Crystal & Case & Functional & Remark & Result \\
\hline
gaseous YF & name: yttrium monofluoride & r2SCAN-D4//ωB97X-D3(BJ) & not checked against measurements & VIE 6.22 eV; vertical electron affinity 0.68 eV \\
gaseous Te(CF3)Cl & name: chloro(trifluoromethyl)tellurium & CCSD(T)//ωB97X-D3(BJ) & not checked against measurements & VIE 9.26 eV; adiabatic ionization energy (AIE) 9.12 eV; vertical electron affinity 0.92 eV; adiabatic EA 1.99 eV; vertical detachment energy of the anion 3.54 eV \\
gaseous PbCl3 & name: lead trichloride & ωB97M-V//ωB97X-D3(BJ) & not checked against measurements & VIE 10.09 eV; adiabatic ionization energy (AIE) 9.22 eV; vertical electron affinity 4.20 eV; adiabatic EA 4.80 eV; vertical detachment energy of the anion 5.15 eV \\
gaseous SnH3(NMe2) & name: (dimethylamido)trihydridotin & r2SCAN-D4//ωB97X-D3(BJ) & not checked against measurements & VIE 7.86 eV; adiabatic ionization energy (AIE) 7.25 eV \\
gaseous HfCl2(OEt) & name: dichloro(ethoxo)hafnium & r2SCAN-D4//ωB97X-D3(BJ) & not checked against measurements & VIE 7.39 eV; adiabatic ionization energy (AIE) 7.04 eV; vertical electron affinity 0.72 eV; adiabatic EA 0.74 eV; vertical detachment energy of the anion 0.85 eV \\
gaseous Ti(NMe2) & name: (dimethylamido)titanium & ωB97M-V//ωB97X-D3(BJ) & not checked against measurements; a ground state's spin is unsure & VIE 5.96 eV; adiabatic ionization energy (AIE) 5.81 eV; vertical electron affinity 0.70 eV; adiabatic EA 0.77 eV \\
gaseous ZrF2(OH)2 & name: difluorodihydroxozirconium & ωB97M-V//ωB97X-D3(BJ) & not checked against measurements & VIE 12.20 eV; adiabatic ionization energy (AIE) 11.27 eV \\
gaseous Sn(allyl)Me3 & name: (allyl)trimethyltin & ωB97M-V//ωB97X-D3(BJ) & not checked against measurements & VIE 8.41 eV; adiabatic ionization energy (AIE) 7.59 eV \\
gaseous Mo(NtBu)2Br & name: bromobis(tert-butylimido)molybdenum & B2GP-PLYP-D3(BJ)//ωB97X-D3(BJ) & not checked against measurements; spin-contaminated & VIE 7.28 eV; adiabatic ionization energy (AIE) 6.75 eV; vertical electron affinity 1.49 eV; adiabatic EA 1.71 eV; vertical detachment energy of the anion 1.96 eV \\
gaseous SbCl3(OH2) & name: aquatrichloroantimony & ωB97M-V//ωB97X-D3(BJ) & not checked against measurements & VIE 10.28 eV; adiabatic ionization energy (AIE) 9.66 eV; vertical electron affinity 0.27 eV; adiabatic electron affinity EA_ad (anion fragments into a weakly bound complex) 1.93 eV; vertical detachment energy of the anion (weakly bound fragments) 4.08 eV \\
gaseous CO & name: carbon monoxide & CCSD(T)//ωB97X-D3(BJ) & - & VIE 13.99 eV; adiabatic ionization energy (AIE) 14.00 eV \\
gaseous HfCp(OMe)3 & name: (cyclopentadienyl)trimethoxohafnium & ωB97M-V//ωB97X-D3(BJ) & not checked against measurements & VIE 8.84 eV; adiabatic ionization energy (AIE) 8.07 eV \\
gaseous SiH2(py) & name: dihydrido(pyridine)silicon & CCSD(T)//ωB97X-D3(BJ) & not checked against measurements & VIE 7.00 eV; adiabatic ionization energy (AIE) 6.44 eV; vertical electron affinity 0.36 eV; adiabatic EA 0.77 eV; vertical detachment energy of the anion 0.96 eV \\
gaseous MnBr & name: manganese monobromide & ωB97M-V//ωB97X-D3(BJ) & not checked against measurements & VIE 7.80 eV; adiabatic ionization energy (AIE) 7.66 eV; vertical electron affinity 1.53 eV; adiabatic EA 1.62 eV; vertical detachment energy of the anion 1.74 eV \\
gaseous SnEt2Cl & name: chlorodiethyltin & PBE0-D3(BJ)//ωB97X-D3(BJ) & not checked against measurements & VIE 7.60 eV; adiabatic ionization energy (AIE) 6.73 eV; vertical electron affinity 1.53 eV; adiabatic EA 2.18 eV; vertical detachment energy of the anion 2.56 eV \\
gaseous BHF & name: fluorohydridoboron & r2SCAN-D4//ωB97X-D3(BJ) & not checked against measurements & VIE 9.40 eV; vertical electron affinity -0.17 eV; adiabatic EA 0.12 eV; vertical detachment energy of the anion 0.41 eV \\
gaseous InMe(NH2) & name: amido(methyl)indium & CCSD(T)//ωB97X-D3(BJ) & not checked against measurements & VIE 7.31 eV; adiabatic ionization energy (AIE) 6.25 eV; vertical electron affinity 1.12 eV \\
gaseous GeCl3(dmae) & name: trichloro(2-dimethylaminoethoxy)germane & B2GP-PLYP-D3(BJ)//ωB97X-D3(BJ) & not checked against measurements & VIE 10.26 eV; IP_ad (cation rearranges during geometry optimization) 7.82 eV; EA_ad (rearranged anion structure) 1.42 eV; anion vertical detachment energy (after anion rearrangement) 2.98 eV \\
gaseous CrOBr3 & name: tribromooxochromium & B2GP-PLYP-D3(BJ)//ωB97X-D3(BJ) & not checked against measurements; the double hybrid and the other functionals disagree; spin-contaminated & VIE 6.82 eV \\
gaseous Hf(MeCp) & name: (methylcyclopentadienyl)hafnium & PBE0-D3(BJ)//ωB97X-D3(BJ) & not checked against measurements & VIE 5.85 eV; vertical electron affinity 0.35 eV \\
gaseous Nb(NtBu)(OH)3 & name: (tert-butylimido)trihydroxoniobium & r2SCAN-D4//ωB97X-D3(BJ) & not checked against measurements & VIE 8.95 eV; adiabatic ionization energy (AIE) 8.05 eV; adiabatic EA -0.04 eV; vertical detachment energy of the anion 0.99 eV \\
gaseous OsCp & name: (cyclopentadienyl)osmium & PBE0-D3(BJ)//ωB97X-D3(BJ) & a structure keeps a stray imaginary mode & VIE 6.09 eV \\
gaseous TiCl4(NH3) & name: amminetetrachlorotitanium & B2GP-PLYP-D3(BJ)//ωB97X-D3(BJ) & not checked against measurements & VIE 10.80 eV; adiabatic ionization energy (AIE) 9.83 eV; vertical electron affinity 1.89 eV; adiabatic EA 2.43 eV; vertical detachment energy of the anion 2.80 eV \\
gaseous Nb(O)Me3 & name: trimethyloxoniobium & CCSD(T)//ωB97X-D3(BJ) & not checked against measurements & VIE 10.12 eV; adiabatic ionization energy (AIE) 9.28 eV; vertical electron affinity -0.01 eV; adiabatic EA 0.67 eV; vertical detachment energy of the anion 1.10 eV \\
gaseous MeC≡CMe & name: 2-butyne & B2GP-PLYP-D3(BJ)//ωB97X-D3(BJ) & - & VIE 9.67 eV; adiabatic ionization energy (AIE) 9.36 eV \\
gaseous CuO2 & name: copper dioxide & B2GP-PLYP-D3(BJ)//ωB97X-D3(BJ) & not checked against measurements; the double hybrid and the other functionals disagree; a ground state's spin is unsure & VIE 9.88 eV; vertical electron affinity 4.11 eV; adiabatic EA 4.10 eV \\
gaseous TaI & name: tantalum monoiodide & B2GP-PLYP-D3(BJ)//ωB97X-D3(BJ) & not checked against measurements; a ground state's spin is unsure & VIE 6.87 eV; adiabatic ionization energy (AIE) 6.81 eV \\
gaseous Ru(allyl)2 & name: bis(allyl)ruthenium & PBE0-D3(BJ)//ωB97X-D3(BJ) & not checked against measurements; a ground state's spin is unsure & VIE 6.92 eV; adiabatic ionization energy (AIE) 6.48 eV; adiabatic EA 1.10 eV \\
gaseous MoEtCl & name: chloro(ethyl)molybdenum & B2GP-PLYP-D3(BJ)//ωB97X-D3(BJ) & not checked against measurements & VIE 7.85 eV; adiabatic ionization energy (AIE) 7.63 eV; EA_ad (rearranged anion structure) 1.04 eV; anion vertical detachment energy (after anion rearrangement) 2.39 eV \\
gaseous Zn(OEt) & name: ethoxozinc & PBE0-D3(BJ)//ωB97X-D3(BJ) & not checked against measurements & VIE 8.30 eV; vertical electron affinity 1.35 eV; adiabatic EA 1.62 eV; vertical detachment energy of the anion 1.81 eV \\
gaseous TaCl3(OEt) & name: trichloro(ethoxo)tantalum & B2GP-PLYP-D3(BJ)//ωB97X-D3(BJ) & not checked against measurements & VIE 6.98 eV; adiabatic ionization energy (AIE) 6.18 eV; vertical electron affinity 0.66 eV; adiabatic EA 1.46 eV; vertical detachment energy of the anion 2.24 eV \\
gaseous Ru(allyl)(CO) & name: (allyl)(carbonyl)ruthenium & r2SCAN-D4//ωB97X-D3(BJ) & not checked against measurements & VIE 7.68 eV; adiabatic ionization energy (AIE) 7.01 eV; vertical electron affinity 0.91 eV \\